Simulation summary

Compound  Symmetry  System  Functional  Remark  Computed band gap [eV]  observed
RuSn  P213  -  DFT-HSE06  -  0.42  -
Ag5Cd8  I-43m  -  r2SCAN+rVV10  -  0.00  band gap = 0 eV (metallic, no gap)
Sm2O2Te  I4/mmm, No. 139  start: r²SCAN  GW (G0W0 from r2SCAN)  4f levels left out  2.77  -
La24In7AlO48  Cm  -  r2SCANh  -  4.22  -
YMgIr  Pnma, No. 62  -  DFT-HSE06  -  0.00  -
cubic perovskite SrTiO3  -  -  DFT-HSE06  -  3.39  band gap = 3.2 eV (298 K)
Sr2GaSnN  P21/m  -  DFT-HSE06  -  0.15  -
AgIn3Sb2Te2  P-4m2, No. 115  -  DFT-HSE06  -  0.44  -